r²SCAN run on Si dangling bond (backed by two Si and one O) with P in place of the Si near the interface of SiO2 on Si0.75Ge0.25(001) strained to Si, z = 0.8 Å into Si0.75Ge0.25, with z = 0 at interface 2 (remark: one site in one model; not checked against measurements) finished: passivation reaction energy (negative if exothermic) exchanging atoms with black P and Si (Fermi level at mid-gap of Si0.75Ge0.25) = -0.20 eV